First-principles data

## SeTeZn₂ [No. 160]
r²SCAN+rVV10 results
density: 5.55 g/cm³
energy above competing phases: 31 meV/atom
cohesive energy: 2.79 eV/atom

## NbSeTe [No. 156]
r²SCAN, for the best-conducting or the mean polarisation results
photon energy at which transitions between bands give an ε2 of 1 for the best-conducting or the mean polarisation: 0.57 eV